{"formula": "isolated Na atom on a suspended pristine 1T-PtS2 monolayer", "case": "at the transition state for passing through", "xc": "r2SCAN+rVV10", "energy penalty for distorting the sheet [eV]": 5.65}
{"formula": "one Y atom on free-standing monolayer 1H-MoS2 with two neighbouring S vacancies in the upper face", "case": "at the transition state for passing through", "xc": "r2SCAN+rVV10", "remark": "the top is a crossing of two electronic states", "energy penalty for distorting the sheet [eV]": 6.57}
{"formula": "one Mn atom on defect-free freestanding single-layer 1H-WSe2", "case": "at the transition state for passing through", "xc": "r2SCAN+rVV10", "energy penalty for distorting the sheet [eV]": 4.11}
{"formula": "Na adatom on freestanding h-BN monolayer with a B vacancy, biaxially stretched by 2%", "case": "at the transition state for passing through", "xc": "r2SCAN+rVV10", "energy penalty for distorting the sheet [eV]": 1.03}
{"formula": "one Au atom on free-standing monolayer h-BN with a divacancy", "case": "at the transition state for passing through", "xc": "r2SCAN+rVV10", "energy penalty for distorting the sheet [eV]": 1.28}
{"formula": "single Mo atom on freestanding 1H-phase MoSe2 monolayer with two Se vacancies on opposite faces at nearest sites", "case": "at the transition state for passing through", "xc": "r2SCAN+rVV10", "energy penalty for distorting the sheet [eV]": 3.05}
{"formula": "one Sb atom on free-standing monolayer 1H-MoTe2 with one Te vacancy in the upper face", "case": "at the transition state for passing through", "xc": "r2SCAN+rVV10", "energy penalty for distorting the sheet [eV]": 4.65}
{"formula": "single Ne atom on free-standing single-layer 1H-WS2 with a monovacancy in the upper S plane", "case": "at the transition state for passing through", "xc": "r2SCAN+rVV10", "ΔE_def of the membrane [eV]": 3.09, "net magnetic moment [μB]": 0.00}
{"formula": "one Mo atom on suspended single-layer 1T-PtSe2 with a closest-spaced pair of V_Se, one per face", "case": "at the transition state for passing through", "xc": "r2SCAN+rVV10", "energy penalty for distorting the sheet [eV]": 4.34}
{"formula": "isolated In atom on a suspended pristine 1T-PtSe2 monolayer", "case": "at the transition state for passing through", "xc": "r2SCAN+rVV10", "energy penalty for distorting the sheet [eV]": 5.29}
{"formula": "one Pt atom on free-standing graphene with a six-atom hole (one ring) whose 6 rim atoms each carry one H", "case": "at the transition state for passing through", "xc": "r2SCAN+rVV10", "energy penalty for distorting the sheet [eV]": 2.22}
{"formula": "one tantalum atom on a suspended hexagonal BN single layer with one boron monovacancy", "case": "at the transition state for passing through", "xc": "r2SCAN+rVV10", "energy penalty for distorting the sheet [eV]": 0.94}
{"formula": "one Y atom on defect-free freestanding single-layer 1H-MoSe2", "case": "at the transition state for passing through", "xc": "r2SCAN+rVV10", "energy penalty for distorting the sheet [eV]": 6.87}
{"formula": "one Ni atom on an ideal, vacancy-free GaSe ML membrane (freestanding)", "case": "at the transition state for passing through", "xc": "r2SCAN+rVV10", "energy penalty for distorting the sheet [eV]": 0.79}
{"formula": "one yttrium atom on free-standing graphene with a double vacancy whose 4 edge atoms are replaced by nitrogen", "case": "at the transition state for passing through", "xc": "r2SCAN+rVV10", "energy penalty for distorting the sheet [eV]": 1.91}
{"formula": "single Ru atom on free-standing graphene with a C monovacancy whose 3 edge atoms are substituted by N", "case": "at the transition state for passing through", "xc": "r2SCAN+rVV10", "energy penalty for distorting the sheet [eV]": 2.92}